First-principles data

According to DFT-HSE06, In₃Al₂As₃Sb₂ (space group R3m) (ε_biax = -1.5% in the (101̄0) plane) has a volume of 28.2 Å³ per atom.